First-principles data

[r2SCAN+rVV10] Bi6RhSr12 (space group R-3, rhombohedral): net spin moment with SOC = 0.84 μB per formula unit
[DFT (r2SCAN)] Sc6IrSn2 (space group P-62m): net spin moment with SOC = 2.42 μB per formula unit